Calculated properties

hydroxylated (-111) surface of monoclinic ZrO2 with 4.5 bridging OH groups per nm², surface Zr atom (bonded to 6 O, and to Cl of the adsorbate; 1.6 Å below the adsorbate-free surface's top heavy atom; one of 2 alike) beside the adsorbed product of the step O-H* + SiCl4 → O-SiCl3* + HCl, adsorbate coverage of 0.75 per nm² by r2SCAN+rVV10 (remark: the product may have lower forms) → shortest Zr–O bond 2.00 angstrom, length of the longest zirconium–oxygen bond 2.28 angstrom, length of the Zr-Cl bond to the adsorbed species 3.02 angstrom